Computed values

We ran r2SCAN+SOC on a 2D form of HfNbSn2S8 (space group No. 6) (1 layer thick) and found that its D(E) averaged from about 0.2 eV below to about 0.2 eV above EF is 0.348 states/eV per atom.
We ran PBEsol on ordered V2Ge0.5Si0.5N(11-20) surface (space group No. 187) (slab thickness = 7.3 Å) and found that its surface energy is 2.22 J/m2.
We ran PBEsol on a neutral silicon-site vacancy in Mg2TiSiN4 (space group No. 31) (32 atoms/cell) and found that its total magnetization of the cell is 4 μB and its largest local magnetic moment (spin contribution) is 0.538 μB.
We ran SevenNet-l3i5 (machine-learned potential) on TaMoSi (space group Pnma) and found that its ΔEf is -0.53 eV/atom.
We ran HSE06 on BaTlSb (space group No. 186) and found that its unit-cell edge length a is 4.910 Å, its cell length c is 11.19 Å, its mass per unit volume is 6.589 g/cm³, its ⟨dNN⟩ is 3.236 Å and its smallest interatomic separation is 3.137 Å.
When Ni5O8(100) surface (space group No. 12) (slab thickness = 4.5 Å) is calculated with PBEsol+SOC (remark: not the ground state), the EA is 5.13 eV.
We ran rev-vdW-DF2 on SnSTe (space group No. 26) and found that its ΔEf is -0.27 eV/atom.
We ran Stillinger-Weber (force field) on ordered ZnS0.25Se0.5Te0.25 (space group No. 160) and found that its bulk modulus is 88 GPa.
When the (110) surface of RhCoZnSn (space group F-43m) (8.6 Å film) is calculated with MS-B86bl, the D(E) averaged from about 0.2 eV below to about 0.2 eV above EF is 0.460 states/eV per atom, the spin polarization P close to the Fermi level is -8.09 % and the largest local magnetic moment (spin contribution) is 1.556 μB.
We ran SOGGA on a neutral Ga-on-Sc antisite (17-fold site) in Sc3Cu6Ga5 (space group C2/m) (28-atom cell) and found that its D(E) averaged from about 0.4 eV below to about 0.4 eV above EF is 0.466 states/eV per atom.
We ran PBEsol on fcc Ag(311) surface (slab thickness = 4.9 Å) and found that its workfunction is 4.32 eV. In experiments on Ag (Fm-3m), the work function is 4.74 eV.
When Au4Ag2Cd2Sn (space group No. 12) is calculated with PBEsol, the ΔEf is -0.09 eV/atom.
When ordered Mg0.4Zn0.6S0.2Te0.8 (space group No. 160) is calculated with MS0, the theoretical smallest direct gap is 1.649 eV.
When VPtSe3Te (space group No. 6) is calculated with r2SCAN (remark: doubtful: it includes the strain energy of another functional's geometry), the ΔEf is -0.57 eV/atom.
When a neutral silicon-site vacancy (site 2 of 8) in TiPt4Pd3Si8 (space group No. 6) (32-atom supercell, referenced to the pure elements) is calculated with LDA (remark: doubtful: it includes the strain energy of another functional's geometry), the defect formation energy is 1.74 eV.
We ran HSE06 on Zr2Ag4Zn3(001) surface (space group No. 69) (slab thickness = 20.1 Å) and found that its D(E) averaged from about 0.2 eV below to about 0.2 eV above EF is 0.439 states/eV per atom.